Formula	Case	Functional	Remark	Result
vacuum-separated Hf0.5Zr0.5O2 (111) slab containing 2 cation layers and constructed from the monoclinic structure (space group P21/c)	alternating Hf/Zr layers, 4 substitution(s) of 2 F for one O per 49 Å² cell on each side	r²SCAN+rVV10	not checked against measurements; it may have no barrier to the lower form; only metastable	mean bond length of F bound to 1 cation (at the face with the lower vacuum level) 1.91 Å; mean Bader charge of F bound to 1 cation (at the face with the lower vacuum level) -0.67 e; mean bond length of F bound to 2 cations (at the face with the lower vacuum level) 2.10 Å; mean Bader charge of F bound to 2 cations (at the face with the lower vacuum level) -0.74 e; mean bond length of F bound to 3 cations (at the face with the lower vacuum level) 2.20 Å; mean Bader charge of F bound to 3 cations (at the face with the lower vacuum level) -0.77 e
isolated slab with 4 metal-atom layers built from bulk ferroelectric Pca21 HfO2 in the (100) orientation	polar c axis, 2 O replaced with F (2 F per O) on each face of a 25 Å² surface cell	r²SCAN+rVV10	not checked against measurements	mean bond length of F bound to 1 cation (at the surface) 1.90 Å; mean Bader charge of F bound to 1 cation (at the surface) -0.66 e; mean bond length of F bound to 2 cations (at the surface) 2.09 Å; mean Bader charge of F bound to 2 cations (at the surface) -0.73 e; mean bond length of O bound to 3 cations (at the surface) 2.11 Å; mean Bader charge of O bound to 3 cations (at the surface) -1.32 e
a free-standing (011) film of 8 cation layers cut from polar orthorhombic (Pca21) ZrO2	polar axis c, with 3 HF taken up on each face per 38 Å² cell	r²SCAN+rVV10	not checked against measurements	mean bond length of F bound to 1 cation (at the polarization's positive face) 2.01 Å; mean Bader charge of F bound to 1 cation (at the polarization's positive face) -0.75 e; mean bond length of F bound to 2 cations (at the polarization's positive face) 2.17 Å; mean Bader charge of F bound to 2 cations (at the polarization's positive face) -0.80 e; mean bond length of O bound to 3 cations (at the polarization's positive face) 2.09 Å; mean Bader charge of O bound to 3 cations (at the polarization's positive face) -1.30 e
unsupported (112) thin film of I41/amd anatase TiO2 with a thickness of 6 metal-atom layers	surface oxygen replaced by fluorine (2 F per O), 1 O exchanged per side per 29 Å²	r²SCAN+rVV10	not checked against measurements	mean bond length of F bound to 1 cation (at the surface) 1.77 Å; mean Bader charge of F bound to 1 cation (at the surface) -0.60 e; mean bond length of F bound to 2 cations (at the surface) 1.99 Å; mean Bader charge of F bound to 2 cations (at the surface) -0.71 e; mean bond length of O bound to 2 cations (at the surface) 1.82 Å; mean Bader charge of O bound to 2 cations (at the surface) -0.99 e
β-Ga2O3 film (C2/m phase, (010) orientation, free-standing, 10 cation layers)	indices w.r.t. 12.2×3.0×5.8 Å cell, O swapped for 2 F on both sides, 2× per side per 69 Å²	r²SCAN+rVV10	not checked against measurements	mean bond length of F bound to 1 cation (at the face with the higher vacuum level) 1.78 Å; mean Bader charge of F bound to 1 cation (at the face with the higher vacuum level) -0.72 e; mean bond length of F bound to 2 cations (at the face with the higher vacuum level) 1.97 Å; mean Bader charge of F bound to 2 cations (at the face with the higher vacuum level) -0.75 e; mean bond length of O bound to 2 cations (at the face with the higher vacuum level) 1.80 Å; mean Bader charge of O bound to 2 cations (at the face with the higher vacuum level) -1.20 e
freestanding (11-20)-oriented film of wurtzite GaN (P63mc, 10 cation layers thick)	HF adsorbed on both faces, 1 per 29 Å² on each	r²SCAN+rVV10	not checked against measurements	mean bond length of F bound to 1 cation (at the surface) 1.80 Å; mean Bader charge of F bound to 1 cation (at the surface) -0.76 e; mean bond length of N bound to 3 cations (at the surface) 1.86 Å; mean Bader charge of N bound to 3 cations (at the surface) -1.53 e; mean bond length of NH bound to 3 cations (at the surface) 1.95 Å; mean Bader charge of NH bound to 3 cations (at the surface) -1.03 e